DFT results

AsIn7PSb5 (space group P1) / revPBE0 / calculated max. energy gap near EF: 0.857 eV / calculated HOMO-LUMO gap: 0.857 eV